[transition-state theory on r²SCAN+rVV10] amorphous SiO2 of low density, one He atom, at one cell's bottleneck, centred 2.83 Å from the nearest atom of the undisturbed glass, closest contact He to O 2.85 Å (remark: not checked against measurements; the glass is a bond-switching model; may be far too high, as there is hardly a barrier; what the saddle joins is unconfirmed; uncertain by an order of magnitude or more; a real film may be far more permeable): log10 of the permeability in mol/(m s Pa) (that cell's, dilute gas, 25 °C) = -12.0, log10 of the permeability in mol/(m s Pa) (that cell's, dilute gas, 200 °C) = -12.1, log10 of the permeability in mol/(m s Pa) (that cell's, dilute gas, 400 °C) = -12.0, log10 of the permeability in mol/(m s Pa) (that cell's, dilute gas, 900 °C) = -12.0
[transition-state theory on r²SCAN+rVV10] porous organosilicate glass (SiCOH) with two methyl groups to three Si (modelled as Si27C18O45H54), one CO molecule, at one cell's bottleneck, centred 3.24 Å from the nearest atom of the undisturbed glass, closest contact C to H 2.95 Å (remark: not checked against measurements; the glass is a bond-switching model; what the saddle joins is unconfirmed; a lower path may be missing; the top is approximate, as no saddle converged; uncertain by an order of magnitude or more; a real film may be far more permeable): log10 of the permeability in mol/(m s Pa) (that cell's, dilute gas, 25 °C) = -10.6, log10 of the permeability in mol/(m s Pa) (that cell's, dilute gas, 200 °C) = -11.3, log10 of the permeability in mol/(m s Pa) (that cell's, dilute gas, 400 °C) = -11.5